monoclinic PtNiZn₃ (C2/c) / r2SCAN+rVV10 / N(E) within ~0.2 eV of EF: 0.281 states/eV per atom
Y2Mo2Ge2C (C2/m), (100) surface, 4.6 Å film / DFT (r2SCAN) / work function: 3.60 eV
triclinic CsH₂N (P1) / hybrid DFT (HSE06) / calculated largest gap near EF: 3.133 eV / calculated gap between the highest occupied and lowest unoccupied levels: 3.133 eV
In3Ga3PAs5 (Pm), neutral Ga vacancy (site 1 of 3), 24-atom cell / DFT (r2SCAN) / calculated largest gap near EF: 0.312 eV / calculated gap between the highest occupied and lowest unoccupied levels: 0.000 eV
tetragonal Cs₂GeClBr₅ (I4mm), silicon replacing germanium (Si_Ge), 1 in 4 / DFT (r2SCAN) / substitution energy E_sub: -0.84 eV
rhombohedral SnGe₄SSe₄ (R3m) / GW (G0W0 from r2SCAN) / calculated lowest direct band-gap energy E_dir: 0.474 eV
tetragonal Sc₈CoAu₅Cu₂ (I4/mmm) / DFT (PBEsol) (remark: doubtful) / maximum atom-resolved spin moment: 0.466 μ_B
trigonal Hf₄VS₉Te (P3m1), neutral hafnium vacancy (Vac_Hf) (site 3 of 4), 45-atom cell / rVV10 / average nearest-neighbor outward relaxation at the defect site: -0.252 Å / maximum host-atom displacement Δr_max: 0.896 Å
Sc3Hf5N8 (R-3m), neutral N vacancy (next to 4 Hf and 2 Sc), 32-atom cell, from the pure elements / hybrid DFT (HSE06) (remark: doubtful: it includes the strain energy of another functional's geometry) / E_form: 3.66 eV
monoclinic Al₃B₂As₅ (Cm), phosphorus replacing arsenic (P_As) (next to 2 Al and 2 B), 1 in 25 / DFT (PBEsol) (remark: doubtful: the cell isn't fully relaxed) / calculated largest gap near EF: 0.554 eV / calculated gap between the highest occupied and lowest unoccupied levels: 0.554 eV
monoclinic W₂Mo₃S₂Se₈ (Cm), isolated sheet, 2 layers / r2SCAN+D3(BJ)-ATM / energy of cleavage: 0.33 J m-2
trigonal Zr₆CN₂(101̄0) (P3̄1m), 9.8 Å film / DFT (PBEsol) / calculated E_gap: 0.00 eV
RbGeVCl6 (P312), (11-20) surface, 6.5 Å film / HLE16 / ionization energy: 7.78 eV
hexagonal ScCo₆Ge₄Si₂(101̄1) (P6/mmm), 7.4 Å film / vdW-DF3-opt2 (remark: doubtful: it includes the strain energy of another functional's geometry) / specific surface energy: 1.97 J m-2
tetragonal AuCu₂Zn(100) (I4/mmm), 7.5 Å film / DFT (PBEsol) / specific surface energy: 1.46 J m-2
MgTiNi4 (F-43m), Cu substituting for Ni, 1 in 16 / DFT (r2SCAN) / substitution energy E_sub: 0.41 eV
hexagonal TiSiO₄ (P6₃mc) / hybrid DFT (HSE06) / ρ: 1.907 g cm⁻³ / mean distance to the closest neighbouring atom: 1.646 Å / cell parameter a: 5.567 Å / unit cell dimension c: 9.080 Å / mean bond length at the Si site for 4-fold coordination: 1.617 Å / mean bond length at the Ti site for 4-fold coordination: 1.791 Å
YAlGeO5 (Pbam) / DFT-LDA (remark: doubtful: it includes the strain energy of another functional's geometry) / ΔEf: -3.18 eV per atom
orthorhombic K₂Te₃ (Pnma), radium replacing potassium (Ra_K), 1 in 16 / DFT (r2SCAN) / substitution energy E_sub: -1.24 eV
V3Se4 (P63/m), (0001) surface, 8.3 Å film / DFT-LDA (remark: doubtful: the result may owe much to the strain of another method's geometry) / spin polarization near the Fermi level: 63.33 % / maximum atom-resolved spin moment: 2.125 μ_B
ceria (CeO₂), (111) surface plane, 9.3 Å film / TASK / conduction band minimum below the vacuum level: 3.92 eV [observed: CeO2 (Fm-3m): electron affinity 4 eV (from conduction band minimum versus vacuum)]
Ba3W2O9 (R-3c), Cs substituting for Ba, 1 in 6 / DFT (r2SCAN) / cell spin magnetic moment: 1 μ_B / maximum atom-resolved spin moment: 0.670 μ_B
orthorhombic BaBi₅(100) (Immm), 5.1 Å film / DFT (PBEsol) / specific surface energy: 0.27 J m-2
tetragonal IrIn₅ (I4/mcm) / OFR2 / N(E) within ~0.4 eV of EF: 0.366 states/eV per atom
orthorhombic Ti₃TaPt₂Al₆ (Imm2), neutral titanium-on-aluminum antisite defect (Ti_Al) (site 4 of 6), 24-atom cell, from the pure elements / MACE-MPA-0 (machine-learned potential) / E_form: 0.79 eV
tetragonal SrIr₂In₂(100) (I4/mmm), 4.5 Å film / r2SCAN+SOC (remark: doubtful: it includes the strain energy of another functional's geometry) / specific surface energy: 1.05 J m-2
trigonal BeS (P3̄m1) / PET-OMat-S+D3(BJ) (machine-learned potential) / elastic stiffness coefficient c44: 5.11 GPa / Poisson's ratio (Voigt–Reuss–Hill average): 0.280
monoclinic InGaAl₃P₅ (Cm), neutral interstitial gallium (Gaᵢ), 30-atom cell / hybrid DFT (HSE06) / calculated largest gap near EF: 1.553 eV / calculated gap between the highest occupied and lowest unoccupied levels: 0.000 eV
tetragonal Ta₄NbGe₃(100) (I4/mcm), 10.1 Å film / HISS / N(E) within ~0.2 eV of EF: 0.489 states/eV per atom
rhombohedral Ti₃MoC₄(112̄0) (R3̄m), 4.6 Å film / rev-vdW-DF2 / calculated E_gap: 0.00 eV
Cu4Al3 (R-3) / rev-vdW-DF2 / N(E) within ~0.4 eV of EF: 0.197 states/eV per atom
monoclinic Mo₄Te₅S₃ (Cm) / hybrid DFT (HSE06) (remark: doubtful: it includes the strain energy of another functional's geometry) / ΔE_mix vs. R3m MoS₂ and R3m MoTe₂: 18.44 meV atom⁻¹